First-principles data

compound, symmetry, method, remark, result
trigonal Zr2Ni4ZnAl, No. 164, r²SCAN, -, 450 nm reflectance 47 %; 550 nm reflectance 45 %; 633 nm reflectance 46 %; 650 nm reflectance 48 %
body-centered cubic elemental silver, -, r²SCAN, -, imaginary part of the dielectric constant due to interband transitions at 0.5 eV 0.00; imaginary part of the dielectric constant due to interband transitions at 0.75 eV 0.00; imaginary part of the dielectric constant due to interband transitions at 1 eV 0.00; imaginary part of the dielectric constant due to interband transitions at 1.25 eV 0.00; imaginary part of the dielectric constant due to interband transitions at 1.5 eV 0.00; imaginary part of the dielectric constant due to interband transitions at 2 eV 0.00
monoclinic Ca8Rh2Ga, No. 8, r²SCAN, -, mean Ca Bader volume 18.9 Å3; mean Rh Bader volume 57.0 Å3; mean Ga Bader volume 61.9 Å3
monoclinic MnAsTe4, No. 10, r²SCAN+rVV10, -, 44 component of the elastic stiffness tensor in Voigt notation 17.7 GPa; 55 component of the elastic stiffness tensor in Voigt notation 14.7 GPa; 66 component of the elastic stiffness tensor in Voigt notation 8.3 GPa; 15 component of the elastic stiffness tensor in Voigt notation -5.5 GPa; 25 component of the elastic stiffness tensor in Voigt notation -0.1 GPa; 35 component of the elastic stiffness tensor in Voigt notation -10.9 GPa
monoclinic Na3Ca2AuO6, No. 12, r²SCAN shifted to the HSE06 gap, -, static refractive index n(0) 2.06; ion-clamped dielectric constant 4.24; n at 589 nm 2.16; optical anisotropy Δn in the long-wavelength limit 0.078; double refraction for 589 nm light 0.098; Abbe number (νd) 13
orthorhombic Y4Pt3Zn, No. 44, r²SCAN, -, imaginary part of the dielectric constant due to interband transitions at 3 eV 12; imaginary part of the dielectric constant due to interband transitions at 5 eV 6.7
monoclinic Pb2HgO2BrCl, No. 8, r²SCAN, -, computed band-gap energy 2.6 eV
monoclinic Mg4Al3, No. 12, r²SCAN, -, perceptual lightness L* 95; a* 0.00; b* value -1; CIELAB chroma C* 1
CaCo2Si3, Cmcm, r²SCAN, -, 450 nm reflectance 43 %; 550 nm reflectance 47 %; 633 nm reflectance 50 %; 650 nm reflectance 51 %
triclinic C9H10ClNO2, No. 2, r²SCAN+rVV10, -, computed minimum direct band gap 2.25 eV
orthorhombic GdPtGe2, No. 71, r²SCAN, -, PDOS(EF) of gadolinium 5d orbitals per eV per atom of Gd 0.37; PDOS(EF) of gadolinium 4f orbitals per eV per atom of Gd 0.047; PDOS(EF) of platinum 5d orbitals per eV per atom of Pt 0.14; PDOS(EF) of germanium 4s orbitals per eV per atom of Ge 0.027; PDOS(EF) of germanium 4p orbitals per eV per atom of Ge 0.19
tetragonal Sc3Ir2Cu, No. 123, r²SCAN, -, unscreened plasma energy of the conduction electrons 4.72 eV; smallest principal Drude plasma energy ħω_p 4.37 eV; first (lowest) plasmon energy 12.53 eV; −Re(ε)/Im(ε) at a wavelength of 633 nm 0.53; opaque-surface solar absorptance α_sol 41 %; light transmittance τv of a 10 nm layer 41 %
perovskite CaOsO3, -, r²SCAN, -, max. atomic-sphere spin moment ms 0.94 Bohr magnetons; energy of the most stable non-altermagnetic spin configuration with respect to the most stable altermagnetic one -2.0 meV per magnetic atom
tetragonal AmOI, No. 129, r²SCAN+rVV10, -, optical absorption per unit volume of a small spherical particle in water between 400 and 700 nm 1.4 μm²/μm³; optical absorption per unit volume of a small spherical particle in water between 700 and 1350 nm 3.3 μm²/μm³
orthorhombic Ca3ScTe4, No. 65, r²SCAN+rVV10, -, closest Sc–Te contact distance 3.01 angstrom; closest Ca–Te contact distance 3.10 angstrom
Pr2MoTe4O14, P-1, HSE06, 4f levels left out, computed band-gap energy 4.4 eV
tetragonal PuIr4B4, No. 86, r²SCAN, -, mean Pu Bader volume 19.3 Å3; mean Ir Bader volume 17.1 Å3; mean B Bader volume 7.0 Å3
Pd6SnTeS, I4mm, r²SCAN, -, main component Vzz of the EFG tensor at Sn -3.00 ×10²¹ V/m²; (Vxx − Vyy)/Vzz at the Sn site 0.00; main component Vzz of the EFG tensor at Te -7.37 ×10²¹ V/m²; (Vxx − Vyy)/Vzz at the Te site 0.00; main component Vzz of the EFG tensor at S 2.28 ×10²¹ V/m²; (Vxx − Vyy)/Vzz at the S site 0.00
orthorhombic Ba2SrTe3, No. 71, r²SCAN+rVV10, -, 11 component of the elastic stiffness tensor in Voigt notation 58.7 GPa; 12 component of the elastic stiffness tensor in Voigt notation 9.4 GPa; 13 component of the elastic stiffness tensor in Voigt notation 32.7 GPa; 22 component of the elastic stiffness tensor in Voigt notation 81.5 GPa; 23 component of the elastic stiffness tensor in Voigt notation 9.5 GPa; 33 component of the elastic stiffness tensor in Voigt notation 59.1 GPa
tetragonal BaYCuFeO5, No. 99, r²SCAN+U, -, main component Vzz of the EFG tensor at Ba 10.2 ×10²¹ V/m²; (Vxx − Vyy)/Vzz at the Ba site 0.00; magnitude of the Ba quadrupole coupling constant 58.3 MHz; highest Ba NQR frequency 29.1 MHz; main component Vzz of the EFG tensor at Y -1.36 ×10²¹ V/m²; (Vxx − Vyy)/Vzz at the Y site 0.00
orthorhombic Ni3AsS, No. 26, r²SCAN, -, 3d orbital population per Ni atom (occupied states) 8.8; mean energy of the filled nickel 3d states measured from the Fermi level -2.30 eV; 4s orbital population per As atom (occupied states) 1.7; mean energy of the filled arsenic 4s states measured from the Fermi level -12.43 eV; 4p orbital population per As atom (occupied states) 3.7; mean energy of the filled arsenic 4p states measured from the Fermi level -5.00 eV
rhombohedral Na3CoCr3O8, No. 166, r²SCAN+U shifted to the HSE06 gap, -, no(589 nm) 2.60; refractive index nc at 589 nm 2.07
tetragonal Ti2PdCu2, No. 129, r²SCAN, -, g(EF) 0.41 per eV per atom
monoclinic CdZnSe2, No. 8, r²SCAN+rVV10, -, compression modulus 60 GPa